When ZrTiGe2O8 in Immm, #71 is calculated with DFT-HSE06, the longest center-to-vertex distance in the O coordination polyhedron is 2.072 Å.
When K3VSe4 in I-43m, #217 is calculated with r²SCAN+SOC, the enthalpy of formation is -1.22 eV/atom.
We ran DFT-PBEsol on Pt4CuAl3 in P4/mmm, #123 and found that its average DOS within approximately ±0.2 eV of the Fermi level is 0.264 states/eV per atom.
When Nb2Ni3RhAl6 in I4mm, #107 (pressurized to 5 GPa) is calculated with PET-MAD-S 1.6 (machine-learned potential), the mean atomic volume is 13.3 Å³/atom.
When ordered Mo0.25W0.75 in P2/m, #10 is calculated with DFT-HSE06, the average DOS within approximately ±0.2 eV of the Fermi level is 0.364 states/eV per atom and the average vF is 8.314 10⁵ m/s.
When GaBAsSb in Pmm2 (at 3 GPa) is calculated with PET-MAD-S 1.6 (machine-learned potential), the mean atomic volume is 19.7 Å³/atom.
We ran HSE12s on YHfAg4 in Cmmm, #65 and found that its average DOS within approximately ±0.2 eV of the Fermi level is 0.252 states/eV per atom.
When MgBeZn2Te4 in P3m1, #156 is calculated with r²SCAN+D3(BJ)-ATM, the enthalpy of formation is -0.59 eV/atom.